DFT results

With r2SCAN+rVV10, we obtain for the (11-20) surface of Zr2C in R-3m (6.6 Å film) a workfunction of 3.14 eV.
Calculations on the (110) surface of BeCd2O3 in Cmc21 (5.0 Å film) with r2SCAN+D3(BJ)-ATM yield an ionisation energy of 5.57 eV.
Calculations on a (100) slab of PtK2Sb2 in Cmcm, #63 (6.9-Å-thick slab) with PBEsol (remark: doubtful: the cells may differ in a second way, such as a distortion that only some of them made, so their differences needn't come from the stated change) yield a theoretical smallest direct gap of 0.636 eV.
Calculations on MoV in Fd-3m, #227 with r2SCAN+D3(BJ)-ATM yield an electronic DOS in a window of about ±0.2 eV centered on the Fermi energy of 0.825 states/eV per atom and a Fermi velocity averaged over the Fermi surface of 5.410 10⁵ m/s.
With TM, we obtain for a (010) slab of ZnCsAs in C2/m, #12 (4.2-Å-thick slab) a CBM depth below vacuum of 2.69 eV.
With PBEsol, we obtain for GaAl3C3 in Pm, #6 (remark: doubtful: it relaxed to a cell whose proportions differ from the given one's by over 8%) a volume per atom of 11.7 Å³ per atom.
With r2SCAN, we obtain for a (11-20) slab of NiCo2Fe2 in R3m, #160 (3.7-Å-thick slab) a γ_surf of 2.39 J m-2.
Calculations on GaNi4Sc in Cmmm, #65 with r2SCAN yield an a of 4.798 Å, a lattice parameter b of 8.173 Å and a lattice constant c of 3.979 Å.
Calculations on a (010) slab of Sn3Co2Y3 in C2/m, #12 (6.5-Å-thick slab) with r2SCAN yield an electronic DOS in a window of about ±0.2 eV centered on the Fermi energy of 0.908 states/eV per atom.
With HSE06, we obtain for a (10-10) slab of Cu2YbLiP2 in P-3m1, #164 (6.8-Å-thick slab) (remark: doubtful: it includes the strain energy of another functional's geometry) a γ_surf of 1.48 J m-2.
With HSE06+D3(BJ), we obtain for a 2D sheet of PtSnS3Se in Cm, #8 (2-layer) (remark: doubtful) an ionisation energy of 6.80 eV.
With rigid-ion Morse (force field), we obtain for a (110) slab of Ti3Ca2O8 in C2/m, #12 (10.4-Å-thick slab) a γ_surf of 1.25 J m-2.
With PBEsol+DMFT, we obtain for RhAgTe4 in P2/m a max. long-lived d moment (PM state) of 0.037 μB, an instantaneous d-shell moment (maximum over sites) of 1.149 μB and a quasiparticle mass renormalization of 1.018.
Calculations on a 2D sheet of TaInOBr4 in C2, #5 (2-layer) with HSE06 yield a theoretical smallest direct gap of 2.031 eV and a mh* (harmonic average over directions) of 0.439 m₀.
With PBEsol, we obtain for a neutral F vacancy (VF) (site 3 of 3) in GaTiF5 in C2/c, #15 (28-atom supercell, elemental reference states) a formation enthalpy of 3.99 eV.
Calculations on an In atom occupying a Sn lattice site (InSn) (site 2 of 3) in Sn3Cu2Au in P-3m1, #164 (1 of 18 replaced) with PBEsol yield a substitutional energy of -0.02 eV.
With r2SCAN+rVV10, we obtain for a neutral Te vacancy (site 1 of 4) in TiMo3Te8 in P-6m2 (36-atom cell) an electronic DOS in a window of about ±0.4 eV centered on the Fermi energy of 0.332 states/eV per atom.
With r2SCAN, we obtain for the (010) surface of B4P2AsSb in Cm (8.4 Å film) a γ_surf of 1.50 J m-2.
Calculations on a Ga atom occupying a B lattice site (GaB) in Rh6Fe2B in Fm-3m, #225 (1 of 4 replaced) with r2SCAN yield an electronic DOS in a window of about ±0.4 eV centered on the Fermi energy of 0.739 states/eV per atom, a spin polarization P close to the Fermi level of 8.20 %, a total magnetic moment per cell of 37.16 μB and a max. atomic spin moment ms of 3.589 μB.
With HISS, we obtain for a neutral Zr vacancy (site 1 of 5) in Hf2Zr5C3N4 in Cm (42-atom cell) an electronic DOS in a window of about ±0.4 eV centered on the Fermi energy of 0.168 states/eV per atom.
With TM, we obtain for a (11-20) slab of CuYSi in P-6m2, #187 (12.2-Å-thick slab) (remark: doubtful: it includes the strain energy of another functional's geometry) a γ_surf of 1.86 J m-2.
With r2SCAN+SOC, we obtain for a (10-10) slab of HfSc2B6 in P6/mmm, #191 (9.4-Å-thick slab) an electronic DOS in a window of about ±0.2 eV centered on the Fermi energy of 0.277 states/eV per atom.
Calculations on a Zn atom occupying a Ga lattice site (ZnGa) (site 2 of 2) in ordered Sc0.375Ga0.25Al0.375N in P3m1, #156 (1 of 6 replaced) with DD-r2SCANH (remark: doubtful: the k-mesh, or the interpolation on it, may be too coarse) yield a total magnetic moment per cell of 1 μB.
With PBEsol, we obtain for a (11-20) slab of VCrCsCl6 in P312, #149 (6.2-Å-thick slab) a max. atomic spin moment ms of 3.249 μB.